First-principles data

[DFT (r2SCAN)] NiCu6Ge (P4/mmm), (111) surface, no spin: work function Φ = 4.55 eV
[DFT (r2SCAN)] Ta5Pt2 (I4/mmm), (001) surface plane: work function Φ = 4.85 eV
[r2SCAN+D4] LiTa2S6 (P-31m), (20-21) surface plane: work function Φ = 5.86 eV
[DFT (r2SCAN)] TlTiTe2 (P-3m1), (0001) surface plane: work function Φ = 3.10 eV
[DFT (r2SCAN)] WOs3Ir3 (P63/m), (21-31) surface plane: work function Φ = 5.23 eV
[DFT (r2SCAN)] Au2Ti5N4 (R-3m), (0001) surface plane: work function Φ = 4.26 eV
[DFT (r2SCAN)] Fe2CoSn3 (Cmmm), (110) surface: work function Φ = 4.30 eV
[DFT (r2SCAN)] Hf5Si3B (P63/mcm), (0001) surface plane: work function Φ = 3.43 eV
[DFT (r2SCAN)] YIrZn (Cmcm), (001) surface plane: work function Φ = 3.76 eV
[DFT (r2SCAN)] Ti4Os5Ge (R-3m), (10-17) surface plane: work function Φ = 4.32 eV
[DFT (r2SCAN)] Fe3Ga2 (I4/mmm), (103) surface plane: work function Φ = 4.25 eV
[DFT (r2SCAN)] Re3Pt4 (P63/m), (11-20) surface: work function Φ = 5.35 eV